DFT results

NiSc₂O₄ in I4/mmm, no. 139 | DFT (r2SCAN) | mean density of states in a window of roughly ±0.2 eV centred on E_F: 0.093 states/eV per atom | spin polarisation in the vicinity of the Fermi level: -4.60 % | largest local magnetic moment (spin contribution): 1.581 μB
4H-germanium carbide, +2% isotropic strain within the (0001) plane | GFN1-xTB (tight binding) (remark: without LO-TO splitting) | highest phonon wavenumber at q = 0 (without LO–TO splitting): 675 cm-1
alpha-lanthanum sesquisulfide, +1.5% isotropic strain within the (001) plane | PBE+D4 | theoretical band gap: 0.91 eV [lab value: unstrained La2S3 (phase not stated): band gap 2.8 eV]
ordered InSe₀.₇₅S₀.₂₅ in P3m1, no. 156 | PBE+D3(BJ) | nearest-neighbor distance averaged over all atoms: 2.629 angstrom | a-axis length: 3.992 angstrom | unit-cell parameter c: 16.73 angstrom | avg. NN distance at the In site (4 neighbors): 2.670 angstrom
yttrium(III) chloride, freestanding sheet | DFT (LDA) | theoretical direct gap E_g,dir: 4.877 eV
ordered ZnSi₀.₅Ge₀.₅As₂ in Pc, no. 7 | DFT (r2SCAN) | theoretical direct gap E_g,dir: 1.099 eV
CsCl-type cesium auride, pressure: 4 GPa | DFT (PBEsol) | theoretical direct gap E_g,dir: 0.730 eV
ordered Sn₁.₅Ge₀.₅SiN₄ in Pm, no. 6 | HSE06@PBE | theoretical band gap: 2.54 eV
Fe2RhCo in P4/mmm, +3.38% shear strain between [100] and [001] | DFT (PBE) | mean density of states in a window of roughly ±0.2 eV centred on E_F: 0.807 states/eV per atom | mean Fermi velocity ⟨v_F⟩: 2.932 10⁵ m/s | spin polarisation in the vicinity of the Fermi level: -65.77 % | largest local magnetic moment (spin contribution): 2.952 μB
HfWC₂ in P4/mmm, no. 123, keeping the HfNbC₂ lattice | MACE-MPA-0 (machine-learned potential) | bulk modulus K: 261 GPa
NaBiSeTe in R3m, no. 160 | WC (remark: doubtful) | harmonic mean of the directional hole effective masses: 0.687 m_e
ordered Sr₀.₅Ca₀.₅O in R3̄m, no. 166, pressure: 6 GPa | DFT (r2SCAN) | theoretical band gap: 3.86 eV